When an O atom (bonded to 1 Ga and 3 Zn; 3.43 Å from the defect) at an O vacancy holding one H (charge -1; as H on metal; the missing O was bonded to 3 In and 1 Ga; nearest metals Ga at 1.5 Å, Zn at 1.9 Å, Ga at 2.2 Å, Zn at 3.2 Å and Ga at 3.3 Å) in InGaZnO$_{4}$ in the amorphous state is calculated with r2SCAN (remark: such values missed their lab check; a learned potential made the glass; metals trap two of the electrons, and in HSE06 such forms are almost never as stable as charge +1), the oxygen-17 quadrupolar coupling C_Q is -2.38 MHz and the quadrupole asymmetry parameter η is 0.78.